compound & system & functional & remark & result \\
\hline
hydroxylated monoclinic HfO$_2$(-111) surface with terminal and bridging OH densities of 2.3 and 2.3 nm⁻², respectively & reaction O-H* + Zr(NMe2)4 → O-Zr(NMe2)3* + HNMe2 (first ligand exchange), 1.31 nm² slab cell & r²SCAN+rVV10 & this method missed its lab check on barriers; includes a rearrangement after desorption & overall energy barrier including desorption (largest rise from any state to a later one) 0.04 eV \\
inward diffusion of C at the Ir(111) surface & 1.7 C atoms/nm², from its most stable site on the surface to that up to 2.15 Å deep & r²SCAN+rVV10 on rescaled rev-vdW-DF2 geometries & - & overall classical barrier height (ZPE excluded) 1.85 eV \\